First-principles data

At the ωB97M-V//r2SCAN+rVV10 level, the reaction O-[C3H9Si]* + LaCp3 → O-La(C5H5)2* + [C3H9Si]C5H5 (LaCp3 = tris(cyclopentadienyl)lanthanum) at a full inhibitor layer of (dimethylamino)trimethylsilane (bound by SiMe3(NMe2) + H* → SiC3H9* + C2H7N; 2.5 per nm²) on amorphous HfO2 with 6.7 OH per nm² (1.19 nm² cell) (remark: not checked against measurements; one patch of a glass that a learned potential made) shows a ΔE<sub>TS</sub> (vs. separated reactants) of 1.87 eV, an activation barrier from the adsorbed state of 3.17 eV, a ΔE<sub>r</sub> for forming the adsorbed products from the non-interacting reactants of 0.43 eV and a ΔE, separated reactants → separated products of 0.51 eV.